DFT results

1. C28H14F2N4 (space group #2): rVV10 formation energy -0.08 eV per atom